single Mn atom on freestanding monolayer 1H-MoSe2 with a V_Mo defect, at its final position after adsorption
functional: r2SCAN+rVV10
Bader charge of Mn: 0.93 e
Hirshfeld moment of Mn: 2.37 μB
net spin moment: 1 μB
shortest Mn-Se distance: 2.42 Å

trigonal Ta2N (ditantalum nitride) (P-31m, no. 162), interstitial Mn diffusion
functional: r2SCAN
Bader charge of Mn (at the transition state): -0.76 e
magnetic moment of Mn (at the transition state): 0.0 μB
relaxation volume (at the transition state): 13.0 Å³
shortest Mn-Ta distance (at the transition state): 2.07 Å

single Mn atom on suspended single-layer 1T-PtSe2 with one V_Se in the top face, initial adsorption site, atom arriving from below
functional: r2SCAN+rVV10
Bader charge of Mn: 1.10 e
Hirshfeld moment of Mn: 4.25 μB
net spin moment: 5 μB
shortest Mn-Se distance: 2.38 Å
shortest Mn-Pt distance: 2.53 Å

cubic NiAl (nickel monoaluminide) (Pm-3m, no. 221), Mn_Al
functional: r2SCAN
Bader charge of Mn: 0.60 e
magnetic moment of Mn: 3.66 μB
relaxation volume: 1.1 Å³
shortest Mn-Ni distance: 2.51 Å
shortest Mn-Al distance: 2.84 Å